compound	space group	case	method	remark	result
a-InGaZnO (In:Ga:Zn = 2:2:1)	-	O atom (bonded to 2 In and 1 Ga; 3.39 Å from the defect) at interstitial H (charge +1; as a hydroxyl; nearest metals Zn at 2.3 Å, In at 2.5 Å, Zn at 2.6 Å, In at 2.6 Å and In at 2.8 Å)	r2SCAN	not checked against measurements; a learned potential made the glass; without the cell's charged background, about 0.2 eV higher per unit of positive charge; with the core hole its sign may differ	O 1s binding energy shift in the initial-state approximation, relative to the O mean in the pristine film -0.41 eV; O 1s BE shift (initial state only, same atom, defective minus pristine) 0.00 eV
reaction CoH(tmeda)Cl* → Co(tmeda)Cl* + H* on Al/Co-terminated CoAl(110)	-	tmeda: tetramethylethylenediamine	harmonic transition-state theory on rev-vdW-DF2	this method missed its lab check on barriers; the program warned about an electronic state	200 °C forward rate constant, log10(k/s⁻¹) 10.0; 300 °C forward rate constant, log10(k/s⁻¹) 10.5; 400 °C forward rate constant, log10(k/s⁻¹) 10.9
gaseous SiH3(OAc)	-	name: (acetato)silane	binary-encounter-Bethe (BEB) theory on Hartree-Fock orbitals with an ωB97M-V threshold	not checked against measurements	σ_ion (total, electron impact, 12 eV) 0.0978 Å²; σ_ion (total, electron impact, 15 eV) 0.712 Å²; σ_ion (total, electron impact, 20 eV) 2.72 Å²; σ_ion (total, electron impact, 30 eV) 6.29 Å²; σ_ion (total, electron impact, 50 eV) 9.50 Å²; σ_ion (total, electron impact, 70 eV) 10.4 Å²
(100) face of iridium with one gallium atom incorporated substitutionally in its first atomic layer	-	-	rev-vdW-DF2	the real surface reconstructs, unlike this one	Ga height above the topmost atoms of the clean surface 0.26 Å; Ga off-centering distance 0.26 Å; nearest Ga–Ir separation 2.76 Å; AIM atomic charge q_Ga 0.54 e; maximum host-atom displacement 0.03 Å
hydroxylated β-Ga₂O₃(010) surface (5.8 terminal OH nm⁻², 5.8 bridging OH nm⁻²) after substitution of Cl for 5.8 OH nm⁻²	-	reaction OH(surface) + 1/2 Cl2(g) → Cl(surface) + 1/2 O2(g) + 1/2 H2(g), in-plane supercell area: 1.37 nm2	rev-vdW-DF2//r2SCAN+rVV10	not checked against measurements	mean energy of reaction for building up this coverage from zero 1.22 eV
monoclinic ordered Hf₀.₅Zr₀.₅O₂	Pc	Mg_Hf center, net spin moment: 0 μB for charge 0, 1 μB for charge -1	HISS	the same atoms are lower as another defect; one charge is never the lowest (negative U)	configuration-coordinate difference ΔQ between the q = 0 and q = -1 equilibrium geometries 5.65 amu^½ Å; ΔR_max between charge states 0 and -1 0.99 Å
additional Na atom in BPSG containing three B and two P atoms for every 14 Si atoms	-	defect charge +1, ensemble average over cells	r2SCAN	the glass is a bond-switching model	Bader atomic charge of Na at the TS of the hop 0.91 e; net spin moment at the transition state of migration 0 μ_B; first-neighbor distance of Na at the saddle point for migration 2.27 Å; distortion energy of the amorphous matrix at the saddle point for migration 0.47 eV
MnO₂Cl⁻ formation by electron attachment to gas-phase MnO₃Cl with loss of a neutral oxygen atom	-	-	PBE0-D3(BJ)//ωB97X-D3(BJ)	not checked against measurements; the double hybrid and the other functionals disagree; a ground state's spin is unsure	0 K thermochemical threshold energy -0.83 eV
gas-phase reaction WOCl4 → WOCl3 + Cl	-	-	r2SCAN+rVV10//PBE0-D3(BJ)	-	enthalpy of reaction at 298 K 307.3 kJ/mol
wurtzite GaN	P63mc	P on N's site next to P on N's site, in its lowest form at each charge	HSE06	not checked against measurements	change in defect formation energy at -1.5% volumetric strain under hydrostatic deformation, charge state 0 542 meV; change in defect formation energy at +1.5% volumetric strain under hydrostatic deformation, charge state 0 -527 meV; change in defect formation energy at -2% biaxial strain in the (001) plane for charge state 0 1042 meV; change in defect formation energy at +2% biaxial strain in the (001) plane for charge state 0 -995 meV; formation energy at -1% strain under [100] uniaxial stress relative to the unstrained crystal, charge state 0, energetically most favourable orientation 165 meV; formation energy at +1% strain under [100] uniaxial stress relative to the unstrained crystal, charge state 0, energetically most favourable orientation -179 meV
HCl adsorbed on bare tetragonal SrTiO3(001), SrO-ended	-	coverage 0.83 per nm², reacted: split into Cl (on Sr) and H (on O), 1 Cl-H bond opened	RPBE-D3//r2SCAN+rVV10	not checked against measurements; the real surface's reconstruction is left out; other products may be lower	E_ads for reactive adsorption from the gas phase (negative if exothermic) -2.65 eV
unsupported (001) nanosheet comprising 6 cationic layers of m-ZrO₂ (P21/c)	-	1 O per face in a 27 Å² surface unit cell, each replaced with 2 Cl	r2SCAN+rVV10	not checked against measurements; the k-mesh can miss a band edge	electron affinity from the bulk CBM, averaged over both surfaces 4.25 eV
an adlayer of atomic Si on Mo(110)	-	1.12 nm² cell	r2SCAN+rVV10//rev-vdW-DF2	-	average formation energy per adsorbate with respect to SiH₄ and H₂ gases, 16.9 adsorbates/nm² -0.79 eV
a-InGaZnO₄ cooled at a rate of 3 × 10¹² K/s	-	Zn atom (bonded to 4 O; 3.51 Å from the defect) at interstitial H (charge -1; as H on metal; nearest metals Zn at 1.8 Å, In at 1.9 Å, Zn at 2.5 Å, In at 3.4 Å and Zn at 3.5 Å)	r2SCAN	such values missed their lab check; a learned potential made the glass; usually not the lowest form at this charge; includes a lasting rearrangement of the glass	⁶⁷Zn quadrupole coupling constant (C_Q) -11.9 MHz; asymmetry η_Q of the quadrupole coupling tensor 0.46
aqueous conversion of [Ti(C6H5O2)(OH)(H2O)4]²⁺ (octahedral, singlet, ligand bound by 1 phenolic O, protonated at phenolic O) to [TiO(C6H6O2)(H2O)4]²⁺ (octahedral, singlet, ligand bound by 1 phenolic OH, protonated at coordinated phenolic O and phenolic O)	-	balanced by liquid water; ligand, in any protonation state: catecholate	LC-ωPBE-D3(BJ)/SMD//B3LYP-D4 with no outer waters	not checked against measurements	standard free energy change ΔG° at 25 °C 2.5 kJ/mol
aqueous ligand substitution [SnF₅(H₂O)]⁻ + F⁻ → [SnF₆]²⁻ + H₂O	-	-	DLPNO-CCSD(T)/CBS//B3LYP-D4 plus ωB97M-V/SMD solvation with no outer waters	the same calculation in ωB97M-V/SMD missed its lab check; the method's mean absolute error on like measurements is 9.5 log units	log K for binding at 25 °C 18.8
gaseous NOI	-	name: iodooxonitrogen	ωB97M-V//ωB97X-D3(BJ)	not checked against measurements; spin-contaminated; not a one-electron transition, so may not be a spectrum's first strong band	vertical detachment energy of the anion (weakly bound fragments) 2.91 eV
bare Ru(0001) substrate	-	ordered monolayer of the phosphonic acid C12H27O3P (R-PO(OH)2 → RPO3* + H2, R = dodecyl), 3.97 molecules per square nanometre, with 1 in the computational cell	rev-vdW-DF2	this kind of calculation missed its lab check	monolayer thickness (top atom of the uncoated surface to top atom of the molecules, excluding H) 13.9 Å
Mg	Im-3m	(110) top surface, current along [1-11], single crystal with fully diffuse surfaces	r2SCAN + a Boltzmann size-effect model	the phonons aren't converged; the lattice has imaginary phonons at 295 K in one or more functionals	ρ_film (5 nm, 295 K) 13.5 uOhm cm; ρ_film (10 nm, 295 K) 10.1 uOhm cm; ρ_film (20 nm, 295 K) 8.11 uOhm cm
the gas-phase reaction IrCp(CO)(thf) → IrCp(CO) + THF	-	thf: tetrahydrofuran	a collision-limit estimate on ωB97M-V//PBE0-D3(BJ)	not checked against measurements; a ground state's spin is unsure	log₁₀ of the upper-bound high-pressure-limit rate coefficient in s⁻¹ at 200 °C 7.8; log₁₀ of the upper-bound high-pressure-limit rate coefficient in s⁻¹ at 300 °C 9.8; log₁₀ of the upper-bound high-pressure-limit rate coefficient in s⁻¹ at 400 °C 11.3
amorphous SiO₂ surface bearing 4.1 OH groups per nm²	-	reaction O-H* + Ru(C6H6)(chd) → O-Ru(C6H6)(chd·H)* (Ru(C6H6)(chd) = (benzene)(1,3-cyclohexadiene)ruthenium) at a full inhibitor layer of (dimethylamino)trimethylsilane (bound by SiMe3(NMe2) + H* → SiC3H9* + C2H7N; 2.8 per nm²), less one molecule per cell,, 1.45 nm² periodic slab model	ωB97M-V//r2SCAN+rVV10	not checked against measurements; one patch of a glass that a learned potential made; the slab has a lower form	E(adsorbed products) − E(separated reactants) -0.20 eV
clean tungsten (110) surface	-	bis(ethylcyclopentadienyl)ruthenium adsorbed on a full inhibitor layer of aniline (bound by aniline → C6H6N* + ½ H2; 2.0 per nm²), 1.48 nm² periodic slab model	rev-vdW-DF2//r2SCAN+rVV10	not checked against measurements	adsorption energy of the intact molecule, negative when bound -0.95 eV
Li2MgTl	Fm-3m	r2SCAN structure	PBEsol + Boltzmann transport with a constant mean free path	the same calculation in r2SCAN missed its lab check	ordinary R_H at 295 K (low-field limit, negative if electron-like) 0.707 ×10⁻¹⁰ m³/C
Mo–ligand bond breaking in Mo(N(CH₃)₂)4* to form Mo(N(CH₃)₂)3* and N(CH₃)₂* on the Si-terminated Mo₃Si(110) slab	-	-	optB88-vdW//rev-vdW-DF2	this method puts whole depositions too far uphill; an adsorbed state has a lower form, perhaps behind a barrier	surface reaction energy ΔE, each adsorbate in its own cell -3.08 eV
monoclinic CaSb₂	P2₁/m	r²SCAN geometry, b < a < c setting	PBEsol + Boltzmann transport with a constant mean free path	the same calculation in r2SCAN missed its lab check; without dispersion, so weakly bound layers or chains may lie too far apart; a component's sign depends on the scattering that is assumed; so anisotropic that a polycrystal's value can lie far from the mean	low-field ordinary Hall constant at 295 K, averaged over field directions (positive if hole-like) 8.59 ×10⁻¹⁰ m³/C
zinc-blende Si₀.₅Ge₀.₅	-	(P_Ge–V_Si) defect complex, ordered alloy, q = -1, S = 1, ~C_3v	r2SCAN on HSE06 geometries	the ground state is unsure	N↑ − N↓ summed over all Ge atoms 1.29 electrons; N↑ − N↓ summed over all P atoms 0.01 electrons; N↑ − N↓ summed over all Si atoms 0.70 electrons
c-In₂O₃	-	Zr_In center, 1 × 10²⁰ cm⁻³ defects in the +1 charge state on C2 indium sites, excluding phonon scattering by free carriers	r2SCAN + T-matrix and Boltzmann transport	this method missed its lab check on dopants that give free carriers; the defect's scattering is probably a little low	average inverse relaxation time for phonon-defect scattering at 0.5 THz (force-constant change ΔK only) 0.0027 ns⁻¹; average inverse relaxation time for phonon-defect scattering at 1 THz (force-constant change ΔK only) 0.050 ns⁻¹; average inverse relaxation time for phonon-defect scattering at 1.5 THz (force-constant change ΔK only) 0.29 ns⁻¹; average inverse relaxation time for phonon-defect scattering at 2 THz (force-constant change ΔK only) 1.1 ns⁻¹; average inverse relaxation time for phonon-defect scattering at 3 THz (force-constant change ΔK only) 9.1 ns⁻¹; average inverse relaxation time for phonon-defect scattering at 4 THz (force-constant change ΔK only) 13 ns⁻¹
Co–Rb pair (neutral atoms, isolated)	-	lowest state found, referenced to the free atoms	scalar-relativistic CCSD(T)	not checked against measurements	potential energy of interaction with the atoms 2.4 Å apart -0.207 eV
non-crystalline SiBCN with 8 atom % H (represented by Si₂₈B₂₄N₅₄C₈H₁₀)	-	one Ar atom, at the saddle point in the ring of 8 Si, 3 B and 11 N atoms forming one cell's bottleneck, centered 1.98 Å from the closest atom of the undeformed glass, with a closest contact of 2.27 Å between Ar and H	r2SCAN+rVV10	the glass is a bond-switching model	rigid-host harmonic ω_max of the guest 290 cm⁻¹; harmonic vibrational frequency of the guest's 2nd highest mode with the glass atoms frozen 150 cm⁻¹
a-AlF₃	-	reaction Al* + 3 F* + 3 C2H6(g) → Al vacancy + Al(C2H5)3(g) + 3 HF(g) at a top Al atom (originally bonded to 5 F), in-plane supercell area: 1.39 nm2	rev-vdW-DF2//r2SCAN+rVV10	r2SCAN+rVV10 missed its lab check on which materials etch; one site of one small amorphous model	energy change of the overall reaction per etched atom 9.68 eV
a-InGaZnO (In:Ga:Zn = 3:1:2)	-	In atom (bonded to 6 O; to 5 O without the defect; 3.85 Å from the defect) at an O vacancy holding one H (charge -1; as H on metal; the missing O was bonded to 2 In and 2 Zn; nearest metals In at 1.3 Å, In at 1.7 Å, In at 2.8 Å, Zn at 3.8 Å and Ga at 3.8 Å)	LAK on r2SCAN geometries	such values missed their lab check, which had only other elements; a learned potential made the glass; metals trap two of the electrons, and in HSE06 such forms are almost never as stable as charge +1	nuclear quadrupole interaction constant C_Q(¹¹⁵In) 183 MHz
monoclinic As2Se3	P21/c	Cu on As's site, on the 4e site with 3 Se neighbours at a mean 2.43 Å, in the growth that favours it most, with chemical potentials relative to the elements of -0.31 eV for Cu and -0.24 eV for As	r2SCAN+rVV10 with HSE06 band edges + a polaron self-interaction correction	not checked against measurements	formation energy (charge -1, Fermi level at VBM) 2.00 eV; formation energy ΔE_f with the Fermi level at the center of the bandgap 1.00 eV